r2SCAN+rVV10 predicts that a hexagonal VB2(10-11)/hexagonal WS2(0001) stack has a shortest nearest-neighbor distance across the interface of 2.72 Å and an interface dipole of 0.321 eV.
r2SCAN+rVV10 gives Fm-3m Cu(100) on I41/a ZrGeO4(001) a shortest nearest-neighbor distance across the interface of 2.04 Å and an interface dipole of 0.540 eV.
r2SCAN+rVV10 gives a 3C-Ag(100)/monoclinic Cu2SiS3(010) stack (remark: this method failed a lab check: work of separation) an interfacial work of separation of 1.08 J/m2.
r2SCAN+rVV10 with HSE06 band edges gives the M'-type GdTaO4(001)/orthorhombic InGaN2(010) [wurtzite (10-10)] interface (remark: 4f levels left out) a band offset VBM(GdTaO4) − VBM(InGaN2) of -2.48 eV and a band offset CBM(GdTaO4) − CBM(InGaN2) of 1.53 eV.
r2SCAN+rVV10 with HSE06 band edges predicts that Cmc21 Ca3Ti2O7(100) on P42/nmc ZrO2(100) has a band offset VBM(Ca3Ti2O7) − VBM(ZrO2) of -0.183 eV and a band offset CBM(Ca3Ti2O7) − CBM(ZrO2) of -1.84 eV.
r2SCAN+rVV10 with HSE06 band edges predicts that the rhombohedral B6As(10-11)/cuprite Cu2O(110) interface, coincidence cell 3 has a band offset VBM(B6As) − VBM(Cu2O) of -0.865 eV and a band offset CBM(B6As) − CBM(Cu2O) of 0.574 eV.
r2SCAN+rVV10 predicts that a tetragonal Hf2Si(001)/cubic MgAg(100) stack has an interfacial work of separation of 3.20 J/m2, a shortest nearest-neighbor distance across the interface of 2.78 Å and a contact potential difference Φ(Hf2Si) − Φ(MgAg) of 0.0857 eV.
HSE06 + spin-orbit coupling predicts that the InxGa1−xAs (x = 0.9375)/GaAs1−xSbx (x = 0.9375) heterojunction on Al0.1875Ga0.8125Sb(001) has a band offset CBM(GaAs0.0625Sb0.9375) − CBM(In0.9375Ga0.0625As) of 0.774 eV, a band offset VBM(In0.9375Ga0.0625As) − VBM(GaAs0.0625Sb0.9375) of -0.521 eV, a calculated band gap of In0.9375Ga0.0625As of 0.223 eV and a calculated band gap of GaAs0.0625Sb0.9375 of 0.476 eV.
r2SCAN with hybrid band edges gives amorphous BeO on 4H-SiC (remark: a learned potential made the glass) a valence band offset (barrier for holes) of 2.67 eV.
r2SCAN+rVV10 gives Fm-3m Pt(111) on I4/mcm CuAl2(101), fit 2 an interfacial work of separation of 4.53 J/m2, a shortest nearest-neighbor distance across the interface of 2.37 Å and a contact potential difference Φ(Pt) − Φ(CuAl2) of 1.19 eV.
HSE06 predicts that CuPt-ordered GaAs0.5P0.5 [R3m] has a calculated band-gap energy of 1.92 eV. In the lab, GaAs0.5P0.5 (alloy, F-43m) shows a band gap of 2.05 eV.
r2SCAN+rVV10 predicts that a cubic SnTe(110)/orthorhombic MoO3(100) stack has an interfacial work of separation of 0.341 J/m2, a shortest nearest-neighbor distance across the interface of 2.39 Å and an interface dipole of -1.85 eV.